At the SevenNet-l3i5+D3(BJ) (machine-learned potential) level, the (100) surface of Ag2PdF5 (C2/c, No. 15) (film 10.0 angstroms in thickness) shows a surface energy of 0.28 J/m².

At the HSE06 hybrid DFT level, a tantalum-on-niobium substitution (Ta_Nb) in Mo4Nb3 (R-3, No. 148) (site fraction 1/12) shows a substitution energy of -0.15 eV.

According to MACE-MPA-0 (machine-learned potential), RhNb3 (Pm-3n, No. 223) has a longitudinal speed of sound in a polycrystal of 5.698 km/s, a transverse speed of sound in a polycrystal of 2.904 km/s and an elastic Debye temperature of 374.5 K.

At the r2SCAN+SOC level, the (110) surface of Pd5Sn (Cmme) (6.8 Å film) (remark: doubtful: it includes the strain energy of another functional's geometry) shows a surface energy of 1.36 J/m².

At the r2SCAN-L level, CrCoP (Pnma) shows a density of states within about 0.4 eV of the Fermi level of 0.862 states/eV per atom, a spin polarisation near the Fermi level of 45.87 % and a largest spin moment on one atom of 1.822 μB.

According to HSE12s, the (11-20) surface of AuAgCa2As2 (P-6m2, No. 187) (film 6.6 angstroms in thickness) has a calculated band gap of 0.60 eV.

According to HSE06 hybrid DFT, the (0001) surface of RhBa3C3N3 (P63/m, No. 176) (film 5.7 angstroms in thickness) has an electron affinity of 1.41 eV.

According to HSE06 hybrid DFT, the (10-10) surface of Ga2Pd4ScMg (R-3m, No. 166) (film 3.8 angstroms in thickness) (remark: doubtful: it includes the strain energy of another functional's geometry) has a surface energy of 1.31 J/m².

At the DFT (PBEsol) level, a neutral nickel monovacancy (V_Ni) in Ga2Ni2Ca (I4/mmm, No. 139) (25-atom supercell, referenced to the pure elements) shows a formation energy of 0.88 eV.

According to PET-OMAD-S (machine-learned potential), the (010) surface of NbW2Mo3 (Cmmm) (9.5 Å film) has a surface energy of 4.01 J/m².

At the DFT (PBEsol) level, a neutral sulfur monovacancy (V_S) in SnHfS2 (R-3m, No. 166) (cell size N_atoms = 36) shows a density of states within about 0.4 eV of the Fermi level of 0.469 states/eV per atom.

According to SCAN, CaMgAgInSe4 (I-4) (remark: doubtful: it includes the strain energy of another functional's geometry) has a formation energy of -1.08 eV per atom.